Computed values

Crystal  Space group  Case  Theory  Remark  Result
tetragonal PbSSnTe  P4/mmm, #123  under an applied pressure of 2 GPa  PBE  -  volume per atom 29.4 Å³/atom
Li5NbO5  C2/m  -  PBE  -  volume per atom 9.9 Å³/atom
tetragonal PZT 50/50  I4/m, #87  under biaxial strain of -1.5% in the (001) plane  PBE  doubtful  electron band mass 0.81 mₑ
monoclinic Co2Ge3Ni2Si  Pm, #6  under uniaxial strain of -2% in the [010] direction  MACE-MPA-0 (machine-learned potential)  -  strain-induced change in total energy 0.860 meV/atom; uniaxial stress σ (positive in tension) -1.058 GPa
trigonal ordered In0.5Ga0.5N  P3m1, #156  -  LAK  -  volume per atom 13.9 Å³/atom
tetragonal Mg2O6TiZr  P4mm, #99  -  HSE06  -  calculated lowest direct bandgap 4.655 eV
orthorhombic Hf3O8Si  Cmmm, #65  -  r2SCAN  doubtful: it includes the strain energy of another functional's geometry  E_f -3.54 eV per atom
monoclinic InO7VY2  Cm, #8  -  PBEsol  doubtful  electron band mass 4.59 mₑ
rhombohedral HfNbO4  R-3m, #166  -3% biaxial strain parallel to (0001), zero out-of-plane strain  PBE  -  average DOS within approximately ±0.2 eV of the Fermi level 0.828 states/eV per atom
Hf4AgCu  C2/m  -  PBEsol  -  lattice constant a 11.76 Å; b lattice parameter 3.163 Å; c 6.350 Å; theoretical density 12.92 g/cm^3; average nearest-neighbour interatomic distance 2.864 Å; conventional unit-cell parameter β 105.5 deg
tetragonal BaBiFS2  P4/nmm, #129  -  PBEsol+D3(BJ)  without LO-TO splitting  top zone-centre optical mode 370 cm⁻¹
trigonal CrNiSe2  P-3m1, #164  -  PBEsol  -  magnetic moment 0.57 μB/atom
monoclinic FeNiO2  C2/m, #12  under biaxial strain of -1% in the (100) plane  PBE  -  distance from oxygen to the furthest atom in its first coordination sphere 2.153 Å; lattice strain Δd/d0 of the (100) planes 1.249 %
BiScS3  R3c  at 0.5 GPa  PBE0  -  calculated lowest direct bandgap 3.099 eV
Mg2GeO4  P-3m1  +1.6% uniaxial strain along [11-20]  PET-MAD-S 1.6+D3(BJ) (machine-learned potential)  -  strain-induced change in total energy 1.268 meV/atom; uniaxial stress σ (positive in tension) 2.327 GPa
hexagonal tungsten phosphide  P-6m2, #187  under biaxial strain of -1.5% in the (0001) plane  TPSS  -  average DOS within approximately ±0.2 eV of the Fermi level 0.359 states/eV per atom; average vF 7.213 10⁵ m/s
tetragonal FeMnNi6  P4/mmm, #123  under biaxial strain of +2.4% in the (001) plane  PET-OMat-S (machine-learned potential)  -  strain-induced change in total energy 8.121 meV/atom; avg. in-plane stress (+ = tension) 4.574 GPa
tetragonal N5Sc4Y  I4/mmm, #139  -  r2SCAN  -  calculated lowest direct bandgap 0.389 eV
cubic CuMoTi  F-43m, #216  -  EAM (force field)  -  volume per atom 19.3 Å³/atom
hexagonal ReS8Ti3  P-6m2, #187  -  optB86b-vdW  doubtful: it includes the strain energy of another functional's geometry  E_f -1.12 eV per atom
orthorhombic CdSe6Sn5  Pmm2, #25  -  LDA  doubtful: it includes the strain energy of another functional's geometry  E_f -0.44 eV per atom
monoclinic ordered Zr0.25Hf0.75Si  Pm, #6  -  PET-OMat-S (machine-learned potential)  -  volume per atom 17.3 Å³/atom
AlSc4N5  R-3m  -  PBE  -  calculated lowest direct bandgap 1.295 eV
hexagonal Cu5W  P6_322, #182  under an applied pressure of 6 GPa  PBE  -  average DOS within approximately ±0.4 eV of the Fermi level 0.664 states/eV per atom